Computed values

I8Li6Pd (Fm-3m), double counting: following, kelvin: 600 by PBEsol+DMFT at 600 K, paramagnetic -> max. long-lived local moment m_z (DMFT, PM phase) 0.7 μB, largest single-axis instantaneous local moment from dynamical mean-field theory 1.04 μB
tetragonal spinel CoO4V2, double counting: fixed, kelvin: 600 by PBEsol+DMFT at 600 K with a fixed double counting, paramagnetic -> max. long-lived local moment m_z (DMFT, PM phase) 2.8 μB, largest single-axis instantaneous local moment from dynamical mean-field theory 2.81 μB
double perovskite Ca2CrO6Sb, double counting: following, kelvin: 600 by PBEsol+DMFT at 600 K, paramagnetic -> max. long-lived local moment m_z (DMFT, PM phase) 2.9 μB, largest single-axis instantaneous local moment from dynamical mean-field theory 3.07 μB
Br5MnTi (P-1) by PBEsol+DMFT at 600 K, paramagnetic -> max. long-lived local moment m_z (DMFT, PM phase) 4.8 μB, paramagnetic DFT+DMFT gap 0.5 eV
FeInMgS4 (Imma), double counting: fixed, kelvin: 600 by PBEsol+DMFT at 600 K with a fixed double counting, paramagnetic -> max. long-lived local moment m_z (DMFT, PM phase) 3.4 μB, largest single-axis instantaneous local moment from dynamical mean-field theory 3.53 μB
Cl3CrTl (C2/c), double counting: following, kelvin: 600 by PBEsol+DMFT at 600 K, paramagnetic -> max. long-lived local moment m_z (DMFT, PM phase) 3.9 μB, largest single-axis instantaneous local moment from dynamical mean-field theory 3.98 μB
Cl6Cs2NaV (Fm-3m), double counting: following, kelvin: 1200 by PBEsol+DMFT at 1200 K, paramagnetic -> max. long-lived local moment m_z (DMFT, PM phase) 2.0 μB, largest single-axis instantaneous local moment from dynamical mean-field theory 2.23 μB
BFe4N5 (I-4), double counting: fixed, kelvin: 600 by PBEsol+DMFT at 600 K with a fixed double counting, paramagnetic -> max. long-lived local moment m_z (DMFT, PM phase) 0.8 μB, largest single-axis instantaneous local moment from dynamical mean-field theory 2.10 μB
CoNa2O6Te (R3), double counting: following, kelvin: 600 by PBEsol+DMFT at 600 K, paramagnetic -> max. long-lived local moment m_z (DMFT, PM phase) 1.0 μB, largest single-axis instantaneous local moment from dynamical mean-field theory 1.55 μB
Cu2O3Sr (Cmmm), double counting: following, kelvin: 600 by PBEsol+DMFT at 600 K, paramagnetic -> max. long-lived local moment m_z (DMFT, PM phase) 0.8 μB, largest single-axis instantaneous local moment from dynamical mean-field theory 0.92 μB
VBr3 (P63/mcm), double counting: following, kelvin: 600 by PBEsol+DMFT at 600 K, paramagnetic -> max. long-lived local moment m_z (DMFT, PM phase) 2.0 μB
Cl6Cs2V (I4/mmm), double counting: following, kelvin: 600 by PBEsol+DMFT at 600 K, paramagnetic -> max. long-lived local moment m_z (DMFT, PM phase) 1.1 μB